Computed values

* hexagonal Mn2SbAs (space group P-6m2, #187): r2SCAN meta-GGA shear modulus 34 GPa, Young modulus 85 GPa
* monoclinic PbTi(PO4)2 (space group C2/c, #15): r2SCAN meta-GGA shear modulus 43 GPa, Young modulus 104 GPa
* tetragonal NiRuGa2 (space group P4/mmm, #123): r2SCAN meta-GGA shear modulus 90 GPa, Young modulus 234 GPa
* KTl7U2O10 (space group P1): r2SCAN meta-GGA shear modulus 17 GPa, Young modulus 44 GPa
* orthorhombic BaSrCa5Bi2SiO6 (space group Cmcm, #63): r2SCAN meta-GGA shear modulus 33 GPa, Young modulus 82 GPa
* rhombohedral Sc4TaC4 (space group R-3m, #166): r2SCAN meta-GGA shear modulus 54 GPa, Young modulus 138 GPa
* cubic Sc6Ti20WC26 (space group Fm-3m, #225): r2SCAN meta-GGA shear modulus 168 GPa, Young modulus 406 GPa
* tetragonal Ag2MgGeS4 (space group I-4, #82): r2SCAN meta-GGA shear modulus 16 GPa, Young modulus 45 GPa
* Li4Pr2BeSiO8 (space group P-42m): r2SCAN meta-GGA shear modulus 66 GPa, Young modulus 172 GPa
* hexagonal Ga6ThTe8 (space group P6_3/mmc, #194): r²SCAN+D4 shear modulus 12 GPa, Young modulus 31 GPa
* orthorhombic NbGaSi (space group Fdd2, #43): r²SCAN+rVV10 shear modulus 111 GPa, Young modulus 271 GPa
* Zr3NiPt2 (space group Cmcm): r2SCAN meta-GGA shear modulus 53 GPa, Young modulus 143 GPa